compound; case; theory; remark; result
bare (110) face of molybdenum; reaction GaCl3 → Ga* + Cl* + Cl* + Cl* (in which further bonds part too), 1.12 nm² surface unit cell; optB88-vdW//r²SCAN+rVV10; "not checked against measurements; other bonds change too"; reaction energy (from the separated reactants to the adsorbed products, with the surface annealed) -5.03 eV
reaction Ni(CH3CH(CH2)NC(CH3)NCH(CH3)CH3)(iPr-amd)* → Ni(iPr-amd)* + CH3CH(CH2)NC(CH3)NCH(CH3)CH3* on Al/Ni-terminated NiAl(110); iPr-amd: N,N'-diisopropylacetamidinate; rev-vdW-DF2; this method puts whole depositions too far uphill; reaction energy (each species adsorbed separately) -0.16 eV
Rh(CH₂CHCH₂)(CO)₂* → Rh(CO)₂* + CH₂CHCH₂* on Rh(111); -; optB88-vdW//rev-vdW-DF2; this method puts whole depositions too far uphill; reaction energy (each species adsorbed separately) -0.08 eV
reaction Ru(C6H6)(chd)* → Ru(cyclo[CCHCHCHCHCH])(chd)* + H* on Ru(10-15); chd: 1,3-cyclohexadiene; r²SCAN+rVV10//rev-vdW-DF2; this method puts whole depositions too far uphill; reaction energy (each species adsorbed separately) -2.05 eV
SiO₂(101) (α-cristobalite, 4.9 surface Cl/nm²); reaction Cl* + BuSH → SBu* + HCl (BuSH = butanethiol), 1.63 nm² surface unit cell; optB88-vdW//r²SCAN+rVV10; not checked against measurements; "reaction energy (from the separated reactants to the adsorbed products) -0.25 eV; reaction energy (from the separated reactants to the separated products) 0.12 eV; desorption energy of the gaseous product 0.37 eV"
SiH₃F(ads) → SiH₂F(ads) + H(ads) on the W(110) surface; -; r²SCAN+rVV10//rev-vdW-DF2; not checked against measurements; reaction energy (each species adsorbed separately) -0.38 eV
elementary step Ti(NH₂)Br₂* → Ti(NH)Br₂* + H* at the N/Ti-terminated (100) surface of TiN; -; RPBE//rev-vdW-DF2; this method puts whole depositions too far uphill; reaction energy (each species adsorbed separately) 0.32 eV
the reaction SiH4* → SiH3* + H* on Mo/Si-terminated tetragonal MoSi2(110); -; RPBE//rev-vdW-DF2; not checked against measurements; reaction energy (each species adsorbed separately) 0.02 eV
otherwise H-covered Si(001)-(2×1) with SB steps (rebonded); reaction SbH3(g) → SbH2* + H* (dissociative adsorption) at two neighbouring rebonded atoms at a step's foot (bare Si and bare Si), surface cell area 4.73 nm²; ωB97M-V//r²SCAN+rVV10; not checked against measurements; reaction energy (from the separated reactants to the product) -3.21 eV
SiH₄* → SiH₃* + H* on Si-terminated C54-TiSi₂(111) with preadsorbed CH₃CH(CH₃)O at 4.4 nm⁻²; 1.36 nm² surface supercell; r²SCAN+rVV10//rev-vdW-DF2; "not checked against measurements; the surface itself rearranges; the layer rearranges into a lower form than its reference; an adsorbed state may be short-lived; it may split as it lands; the layer has a lower arrangement that the search missed; the search may have missed a lower arrangement of the layer"; reaction energy (each species adsorbed separately) -0.04 eV
Rh(CH₂CHCH₂)(CO)* → Rh(CH₂CHCH₂)* + CO* on Al/Rh-terminated RhAl(110); -; RPBE//rev-vdW-DF2; this method puts whole depositions too far uphill; reaction energy (each species adsorbed separately) 0.20 eV
reaction chain-C6* → CCCC* + C2* on Si-terminated IrSi(011) (axes b < a < c); chain-C6: a chain of bare carbon atoms; optB88-vdW//rev-vdW-DF2; not checked against measurements; reaction energy (each species adsorbed separately) 0.66 eV